Within Boltzmann equation in the hybrid HSE06, chalcopyrite silver aluminium telluride (temperature: 300) is found to have an orientationally averaged κ$_{ph}$ at room temperature from the BTE with HSE06 force constants of 1.97 W/m-K, a HSE06-BTE phonon thermal conductivity at room temperature, minimised over all directions of 1.88 W/m-K, a HSE06 Boltzmann-transport lattice thermal conductivity anisotropy (highest/lowest direction) at room temperature of 1.07 and a mean frequency-normalised phonon linewidth at room temperature from HSE06 Boltzmann transport of 2.22 %.